Simulation summary

β-Ga2O3 (C2/m), Er on Ga's site, octahedral Ga site, neutral, 1e20 defects/cm³, averaged over directions / PBEsol (partly with r²SCAN force constants) + T-matrix and Boltzmann transport (remark: the same calculation in r2SCAN missed its lab check) / lattice thermal conductivity at 300 K (with only the defect's mass change): 14.9 W/(m K) / lattice thermal conductivity at 300 K (with only the defect's force-constant change): 14.5 W/(m K)
cubic molybdenum (Im-3m), free-standing 0.95 nm thick (100) film, 6 atomic layers / RPBE on rescaled r²SCAN geometries (remark: not checked against measurements) / excess energy over the bulk crystal (0 K): 0.625 eV/atom / excess energy per nominal surface area (0 K): 2.98 J/m²
gas-phase electron-impact dissociative ionization MgCl + e⁻ → Mg⁺ + Cl + 2e⁻ / B2GP-PLYP-D3(BJ)//ωB97X-D3(BJ) (remark: not checked against measurements) / thermochemical threshold energy at 0 K: 10.78 eV
gaseous CrOF2, name: difluorooxochromium / binary-encounter-Bethe (BEB) theory on Hartree-Fock orbitals with an ωB97M-V threshold (remark: not checked against measurements; Hartree-Fock's electronic state may differ from DFT's) / total electron-impact ionization cross section at 12 eV: 0.00413 Å² / total electron-impact ionization cross section at 15 eV: 0.0623 Å² / total electron-impact ionization cross section at 20 eV: 0.626 Å² / total electron-impact ionization cross section at 30 eV: 2.38 Å² / total electron-impact ionization cross section at 50 eV: 4.31 Å² / total electron-impact ionization cross section at 70 eV: 5.19 Å²
Sn-substituted Hf₀.₅Zr₀.₅O₂ (monoclinic, P21/c) with a Sn cation fraction of 37.5%, stress-free, one quasi-random Sn12Hf10Zr10O64 cell / LDA (remark: not checked against measurements; the monoclinic phase is strongly distorted) / shortest edge of the pseudocubic cell: 5.034 Å / middle edge of the pseudocubic cell: 5.098 Å / longest edge of the pseudocubic cell: 5.373 Å
Ti in place of one Cu atom 3.5 Å below the Al-terminated θ-CuAl2(001) surface / rev-vdW-DF2 / height of Ti above the clean surface's top atoms: -3.37 Å / displacement of Ti from the lattice site: 0.10 Å / distance from Ti to the nearest Cu: 2.50 Å / distance from Ti to the nearest Al: 2.66 Å / Bader charge of Ti: 0.55 e / largest displacement of a host atom: 0.17 Å
pristine TiN(100) against an amorphous SiO₂ surface carrying 4.1 OH groups per nm², initial uptake of WF6 after the inhibitor (dimethylamino)trimethylsilane (100 Pa; a layer with a one-molecule gap in each cell wherever it stays), precursor at 10 Pa / transition-state theory on rev-vdW-DF2//r²SCAN+rVV10 (no better than guessing on published processes) (remark: this method missed its lab check on sticking probabilities; first steps on ideal surfaces, not a film's selectivity; one patch of a glass that a learned potential made; the limits are for a further step that takes 1 s or no time; the slab has a lower form; this approach missed its lab check on selectivity) / lower limit of log10 of the uptake rate on TiN(100) over that on SiO2 (250 °C): 10.0 / upper limit of log10 of the uptake rate on TiN(100) over that on SiO2 (250 °C): 12.1
gaseous AsH2(NMe2), name: (dimethylamino)arsine / ωB97X-D3(BJ) / zero-point energy: 2.695 eV
bare amorphous InGaZnO4, surface In atom (bonded to 4 O, and to N of the adsorbate; 1.0 Å below the adsorbate-free surface's top heavy atom) beside intact adsorbed In(NMe2)3, coverage 0.86 per nm² / HSE06 ΔSCF on r²SCAN+rVV10 geometries (remark: its lab check passed, but had no case like this; one small patch, and a learned potential made the glass) / core-level In 3d5/2 binding-energy shift (relative to the substrate's own line): -0.18 eV
interstitial H in a stack of orthorhombic Hf0.5Zr0.5O2 between TiN(111) electrodes, 8.0 Å from the electrode's outer plane at interface 1, in the orthorhombic Hf0.5Zr0.5O2, 6.3×10¹³ per cm² / HSE06 (remark: one site in one model; run without spin) / number of Bader electrons that the electrode gains from the defect: -0.15 / length of the H atom's shortest bond, to Hf: 2.09 Å / Bader charge of the H atom: -0.55 e
gas-phase reaction Al(CH3CH(CH3)O)(CH3)2 + B(OH)(OSiH3)2 → Al(OB(OSiH3)2)(CH3CH(CH3)O)(CH3) + CH4, second reactant: a molecular model of boron's hydroxyl; surface modeled: silica / transition-state theory with Eckart tunneling on ωB97M-V//ωB97X-D3(BJ) (remark: not checked against measurements; overstated, as the saddle lies below the reactants) / log10 of the reaction probability per collision (100 °C, high-pressure limit): -6.6 / log10 of the reaction probability per collision (200 °C, high-pressure limit): -6.9 / log10 of the reaction probability per collision (300 °C, high-pressure limit): -7.0 / log10 of the reaction probability per collision (400 °C, high-pressure limit): -7.1
Al–N bond cleavage in Al(OH)₂(H₂O)-NHAl(OH)₂(H₂O) (AlN cluster model) by HO₂⁻ in aqueous solution with the anion's O–O bond left intact, 3 further explicit waters, etchant at 1 mol/L, a path on which the metal first binds the new group / LC-ωPBE-D3(BJ)/SMD//B3LYP-D4 (remark: this method missed its lab check; the change with temperature is unreliable; the metal has fewer neighbors than in many solids, so may react far more easily than its film; the metal may hold too few waters; ωB97M-V's barriers on metals are below measured ones; forms with a further bridge, which can be much lower, were left out) / log10 of the Eyring rate per bond in s⁻¹ (80 °C, 1 mol/L of etchant): 2.1
CH₂CCH₂ adsorbed on Si-terminated MnP-type RhSi(011) (axes b < a < c) / rev-vdW-DF2 (remark: this method missed its lab check) / adsorption energy (negative if bound): -1.84 eV / formation energy (against CH4(g) and H2(g)): 2.87 eV
pristine Cu(111), (cyclopentadienyl)tris(dimethylamido)hafnium adsorbed on a full inhibitor layer of trichloro(propyl)silane (bound by Si(nPr)Cl3 → SiC3H7Cl2* + Cl*; 2.0 per nm²), less one molecule per cell,, 1.48 nm² cell / r²SCAN+rVV10 (remark: not checked against measurements; the inhibitors move aside, over an unknown barrier) / molecular adsorption energy (negative if bound): -1.52 eV
gas-phase ion-pair formation e⁻ + Ru(allyl)Cl(CO)3 → Ru(allyl)Cl(CO)2⁻ + CO⁺ + e⁻ / B2GP-PLYP-D3(BJ)//ωB97X-D3(BJ) (remark: not checked against measurements) / thermochemical threshold energy at 0 K: 13.61 eV
gas-phase diatomic SnI dissociating to Sn + I / r²SCAN-D4//ωB97X-D3(BJ) (remark: not checked against measurements; an atom's spin-orbit lowering may be too small) / bond dissociation energy at 0 K: 2.86 eV
Sc-substituted wurtzite AlN (8.33% cation-site substitution), (0001) film at +3% biaxial strain, one quasi-random Al44Sc4N48 cell, single domain / r²SCAN (remark: not checked against measurements) / piezoelectric constant e33: 2.42 C/m² / piezoelectric constant e31: -0.46 C/m² / piezoelectric constant e15: -0.09 C/m² / piezoelectric constant e31,f of a clamped film: -1.55 C/m²
gas-phase reaction CF2Cl2 → CF2Cl + Cl / a collision-limit estimate on r²SCAN-D4//PBE0-D3(BJ) (remark: not checked against measurements) / log10 of an upper bound on the high-pressure rate constant in s⁻¹ (200 °C): -18.1 / log10 of an upper bound on the high-pressure rate constant in s⁻¹ (300 °C): -11.9 / log10 of an upper bound on the high-pressure rate constant in s⁻¹ (400 °C): -7.5
AuBe5 (F-43m), r2SCAN structure / r²SCAN with spin–orbit coupling + Boltzmann transport with a constant relaxation time (remark: the same calculation in r2SCAN missed its lab check on Hall coefficients for a constant mean free path) / ordinary weak-field Hall coefficient at 295 K (negative if electron-like): -1.08 ×10⁻¹⁰ m³/C
β-silicon nitride, complex formed by a silicon-on-nitrogen antisite defect and the nitrogen vacancy, charge -1, spin 1/2, on the N site with 3 Si at a mean 1.74 Å and the N site with 3 Si at a mean 1.74 Å, about C1 symmetry, nucleus: Si with 3 N at 1.74 to 1.78 Å and 1 Si at 2.21 Å, 4.73 Å from the atom with the most spin / r²SCAN on HSE06 geometries (remark: this charge is never the stable one; the isotropic part lacks core polarization) / isotropic ²⁹Si hyperfine coupling a: -196 MHz / axial ²⁹Si hyperfine coupling b (A∥ = a + 2b): -13.8 MHz
(0001) face of α-quartz (SiO₂) carrying 9.7 geminal silanol groups per square nanometre, ordered monolayer of the silanetriol C8H20O3Si (O-H* + R-Si(OH)3 → O-Si(OH)2R* + H2O, R = octyl) / r²SCAN+rVV10 on rev-vdW-DF2 geometries (remark: this kind of calculation missed its lab check; the silanes aren't cross-linked) / packing density with the lowest energy per molecule (out of 3.25 and 4.87): 4.87 molecules/nm²
Au (Fm-3m), free-standing 1.24 nm thick (100) film, 6 atomic layers, 300 K, current along [011] / r²SCAN (remark: not checked against measurements) / ballistic conductance per width: 13.5 G₀/nm / ballistic conductance per cross-sectional area: 0.846 ×10¹⁵ S/m² / ratio to the bulk's ballistic conductance per area: 0.937 / ratio to the bulk's conductivity (at the same constant relaxation time): 0.885
amorphous SiBCN with 8% H (modelled as Si28B24N54C8H10), reaction Si-C + H2 → Si-H + H-C of one molecule with one Si-C bond, at one 1.9 Å bond picked as typical, with the attacked Si bonded to 3 N and 1 C, and the leaving C to 2 B and 2 Si at angles of 99°, 107° and 119° to the bond / r²SCAN+rVV10 (remark: this method missed its lab check on reaction energies; the glass is a bond-switching model; this glass's gap and easiest reactions may be those of defects) / reaction energy (from the free gas and the empty glass, negative if favourable): 0.66 eV
β-Mo₂N(001) surface reaction MoO₂(NH)Cl(ad) + H(ad) → MoO₂(NH)(ad) + HCl(ad) (Mo/N termination) / rev-vdW-DF2 (remark: this method puts whole depositions too far uphill; the program warned about an electronic state) / reaction energy (each species adsorbed separately): 2.12 eV